Calculated properties

| crystal | symmetry | case | method | density of states within about 0.4 eV of the Fermi level [states/eV per atom] | spin polarisation near the Fermi level [%] | largest spin moment on one atom [μB] |
|---|---|---|---|---|---|---|
| InNi2F8 | C2/m | in the Pd2InF8 lattice | vdW-DF-cx | 0.506 | -7.95 | 1.239 |